Simulation summary

| compound | symmetry | system | theory | remark | result |
|---|---|---|---|---|---|
| RbNaMgBr2Cl2 | Pmc21 | - | DD-r²SCANH with spin-orbit coupling | - | calculated electronic band gap 7.40 eV |
| Al3SiP2ON7 | Pm | (001) surface | DFT (r2SCAN) | may be polar | specific surface energy 1.95 J/m2 |
| trigonal Nb3F8 | P-3m1 | - | r²SCAN+rVV10 | - | E_form -2.89 eV/atom |
| Sc3BO6 | Cmc21 | - | hybrid DFT (HSE06) | - | calculated electronic band gap 5.62 eV |